Simulation summary

According to hybrid DFT (HSE06), PbSnF<sub>8</sub> (I-4m2, no. 119) has a computed energy band gap of 4.13 eV.

According to DFT (r2SCAN), IrGe (Pnma, no. 62) has a total magnetic moment per atom of 0.00 μB per atom.

At the DFT (r2SCAN) level, CsAlO2 (Fd-3m) shows a ρ of 4.75 g cm⁻³, a decomposition energy (negative if stable) of -162 meV/atom and a crystal binding energy relative to isolated atoms of 5.26 eV per atom.

At the DFT (r2SCAN) level, Ba<sub>3</sub>SrO<sub>4</sub> (R-3m, no. 166) shows a heat of formation of -2.80 eV per atom.

At the HSE06 with PBE spin-orbit shift and PBE potential alignment level, the cation-first junction between AlAs and underlying GaAs held at −0.4% strain (remark: positive if it keeps its carrier in the second material) shows a valence-band offset ΔE<sub>v</sub> of 0.527 eV and a conduction-band discontinuity ΔE<sub>C</sub> of 0.109 eV.

According to DFT (r2SCAN), defect chalcopyrite ZnAl<sub>2</sub>Te<sub>4</sub> has a heat of formation of -0.58 eV per atom.

According to r²SCAN+rVV10, a (110)-oriented surface of D03 LaMg<sub>3</sub> has a specific surface energy of 1.02 J/m^2.

According to PET-MAD corrected by r²SCAN, by classical dynamics, Li<sub>7</sub>Al<sub>3</sub>O<sub>8</sub> (P-1, no. 2) (element: Li, temperature: 600, vacancies: 2) (remark: an upper limit) has a log₁₀ D<sub>tr</sub> of Li (or upper bound) at 600 K for a vacancy fraction of 2% on its sublattice (classical MD, DFT-corrected potential) of -7.51 cm²/s and a log₁₀ σ_Li (ionic, 600 K, 2% of Li sites vacant, value or upper limit) of -2.27 log₁₀ of S/cm.

At the r²SCAN+rVV10 level, a (01-12)-oriented surface of LiOH (P-3m1, no. 164) shows a specific surface energy of 0.30 J/m^2.

According to r²SCAN+rVV10, RbBiO2 (C2/c) has a ρ of 6.62 g cm⁻³ and a crystal binding energy relative to isolated atoms of 3.78 eV per atom.

According to DFT (r2SCAN), Tb5Ni2Te2 (Cmcm) has a volume per atom of 26.6 A^3/atom.

According to r²SCAN+rVV10, GdSBr (R-3m, no. 166) has an E<sub>exf</sub> per unit area of 11.8 meV/Å².

At the DD-r²SCANH with spin-orbit coupling level, orthorhombic Ba<sub>2</sub>In<sub>2</sub>O<sub>5</sub> shows a DD-r²SCANH E<sub>g</sub>(min. direct) − E<sub>g</sub>(fundamental) of 0.00 eV.

At the PET-MAD (on structures that it relaxed, not DFT) level, a (001)-oriented surface of Ni<sub>2</sub>Pd<sub>2</sub>Bi<sub>3</sub>Sb (Pmm2, no. 25) shows an E<sub>a</sub>(H<sub>2</sub>(g) dissociative adsorption, MLIP//MLIP) of 0.00 eV.

At the r²SCAN+rVV10 level, TlBi (Pm-3m) shows a total magnetic moment per atom of 0.00 μB per atom.

At the DFT (r2SCAN) level, TaFeP (Pnma) shows a volume per atom of 12.4 A^3/atom.